{"formula": "CoNi12Ag3", "sg": "P4/mmm", "xc": "GGA-PBEsol", "cell volume per atom [Å³ per atom]": 11.5}